First-principles data

GdCrI6 in C2; r²SCAN+U+rVV10; average Bader charge of Gd: 1.86 e; average Bader charge of Cr: 1.26 e; average Bader charge of I: -0.52 e
MgSc3Hf2N6 in C2/m; r2SCAN; Re εr at 633 nm wavelength: 3.6; ε″(633 nm): 0.44
Al4 Ti1 Y1 in F-43m, no. 216; r2SCAN; modulus of rigidity: 69.5 GPa; Young's modulus: 168 GPa; Poisson's coefficient ν: 0.21; mass density: 3.73 g/cm³; K: 96.5 GPa; universal anisotropy: 0.04
At4 Ba4 Si1 in C2/m, no. 12; r²SCAN+rVV10; mean Bader basin volume V_Bader of Ba: 31.5 Å^3; mean Bader basin volume V_Bader of Si: 53.8 Å^3; mean Bader basin volume V_Bader of At: 62.4 Å^3